Simulation summary

At the harmonic phonons in HSE06 (as a correction to r2SCAN's) level, Li3LuO3 (R-3) shows a first moment of the normalized HSE06 phonon DOS of 376 cm⁻¹, an E_ZPE from HSE06 phonons of 69.9 meV atom⁻¹, a HSE06 frequency of the lowest cell-doubling zone-boundary mode (imaginary modes shown as negative) of 71 cm⁻¹, an upper limit of the phonon spectrum calculated with HSE06 of 729 cm⁻¹, a HSE06 rms displacement of Li along one axis at 0 K of 0.0804 Å and a HSE06-calculated mean force constant of the lithium sublattice of 84.6 N/m.